DFT results

Formula	Space group	Method	Calculated band gap [eV]
C2 Sc2 Ta1	C2/c	HSE06	0.00